DFT results

am-InGaZnO₄, O atom (bonded to 3 In and 1 Zn; 2.70 Å from the defect) at an O vacancy holding one H (charge -1; as H on metal; the missing O was bonded to 1 In and 3 Zn; nearest metals In at 1.4 Å, Zn at 2.2 Å, Zn at 2.4 Å, Zn at 3.0 Å and In at 3.2 Å) by DFT-r2SCAN (remark: such values missed their lab check; a learned potential made the glass; metals trap two of the electrons, and in HSE06 such forms are almost never as stable as charge +1; includes a lasting rearrangement of the glass) => oxygen-17 quadrupolar coupling C_Q 2.69 MHz, EFG asymmetry parameter η 0.69